CaMgPd (Pnma) by r2SCAN -> modulus of elasticity in shear 24 GPa, Young's modulus 62 GPa
CaHfN2 (R-3m) by r2SCAN -> ΔHf -1.82 eV/atom
HgMgSSe (R3m) by r2SCAN+rVV10 -> compression modulus 55 GPa
MgPt₂Sn₃ (110) (Pn-3m) by r2SCAN -> specific surface energy 0.96 J/m2
CuLiO₂ (P-1), spin-paired calculation by r2SCAN+U+rVV10 -> cell volume per atom 9.5 A^3/atom
HfO₃V (R-3) by r2SCAN+U -> density ρ 7.78 g cm⁻³
AgCrK₇O₄₈Te₇V₈ (P3) by HSE06 -> calculated SOC-corrected band gap 2.32 eV
modderite (AsCo), (011) surface plane, slab: large by r2SCAN -> r²SCAN ΔE_ads(H) -0.18 eV, ΔE_CO* (r2SCAN) -1.32 eV, r²SCAN adsorption energy difference ΔE_H − ΔE_CO 1.14 eV
PaPt8 (I4/mmm) by r2SCAN -> ΔHf -0.56 eV/atom
HfSi₆Ti₂ (021) (Cmcm) by r2SCAN -> work function φ 4.66 eV
Ag3Mg2O2(AsO4) (Cm) by r2SCAN -> compression modulus 78 GPa
Sb₂Ta (C2/m) by r2SCAN -> cell volume per atom 22.7 A^3/atom